| Compound | System | Functional | Remark | Quadrupole coupling eQVzz/h of ⁶³Cu [MHz] |
|---|---|---|---|---|
| baddeleyite-type hafnium oxide | Cu$_{\mathrm{i}}$-C$_{\mathrm{O}}$, charge 0, spin 1/2, on the O site with 4 Hf at a mean 2.20 Å, about C1 symmetry, nucleus: Cu with 1 C at 1.87 Å, 2 O at 1.91 to 1.98 Å and 3 Hf at 2.59 to 2.72 Å, part of the defect, 1.87 Å from the atom with the most spin | r2SCAN on HSE06 geometries | not checked against measurements; the sign means little, as η is near 1 | 46.6 |